DFT results

Mg₂ZrTiO₆ in R3, No. 146; PBEsol; ΔH_f -3.1 eV/atom
FeCo₃Ni₃ in R3m, No. 160, (11-20) face, 4.9 Å film; r2SCAN; density of states within about 0.2 eV of the Fermi energy 0.854 states/eV per atom; spin polarisation near the Fermi level -62.52 %; largest single-site spin moment (m_max) 3.264 Bohr magnetons
SrBi₂O₄ in C2/m, No. 12, magnesium substitutional on bismuth (site 2 of 2), 1 in 8; rVV10; total spin moment m_s of the cell 1 Bohr magnetons; largest single-site spin moment (m_max) 0.632 Bohr magnetons
MgIrZn in I4mm, No. 107; PET-OMAD-S (machine-learned potential); C44 84.71 GPa; Voigt-Reuss-Hill Poisson ratio ν_VRH 0.282; longitudinal acoustic velocity (polycrystalline average) 4.237 km/s; transverse sound velocity v_t of the polycrystalline aggregate 2.335 km/s; Debye characteristic temperature from elastic data 316.3 K